[DFT (r2SCAN)] trigonal AlGa3N3As [P3m1, no. 156], [1-100], [11-20] shear strain component = +1.2%: lowest zone-centre optic mode frequency (negative when imaginary) = 63.34 cm⁻¹
[WC] L12 InAg3: lowest zone-centre optic mode frequency (negative when imaginary) = 102.2 cm⁻¹